DFT results

## tantalum disilicide (space group P6₂22), Clᵢ, p(Cl₂) = 1 bar, compound formation neglected
RPBE on rescaled r2SCAN geometries results
remark: not checked against measurements
log₁₀ ceq (dissolved Cl atoms per host atom, T = 100 °C): -95.3
log₁₀ ceq (dissolved Cl atoms per host atom, T = 400 °C): -54.8
log₁₀ ceq (dissolved Cl atoms per host atom, T = 800 °C): -36.0

## cobalt monosilicide (space group P2₁3), Clᵢ, HCl/H₂ atmosphere at 1 bar per gas, in the absence of compound formation
r²SCAN results
remark: not checked against measurements; the small cell strains the interstitial, raising its energy
log₁₀ ceq (dissolved Cl atoms per host atom, T = 100 °C): -138.9
log₁₀ ceq (dissolved Cl atoms per host atom, T = 400 °C): -79.4
log₁₀ ceq (dissolved Cl atoms per host atom, T = 800 °C): -51.8

## iridium monosilicide (space group Pnma), Clᵢ, HCl/H₂ atmosphere at 1 bar per gas, in the absence of compound formation
r2SCAN+rVV10 on rescaled r2SCAN geometries results
remark: not checked against measurements; the small cell strains the interstitial, raising its energy
log₁₀ ceq (dissolved Cl atoms per host atom, T = 100 °C): -82.4
log₁₀ ceq (dissolved Cl atoms per host atom, T = 400 °C): -48.0
log₁₀ ceq (dissolved Cl atoms per host atom, T = 800 °C): -31.9